Calculated properties

Formula, Symmetry, Functional, Remark, Result
Cs2CaCdBr6, Fm-3m, r²SCAN, doubtful, hole mass (harmonic mean over directions) 1.298 m_e
Li2PbGeSe2S2, Fmm2, PBEsol, doubtful, mean electron effective mass 0.33 m_e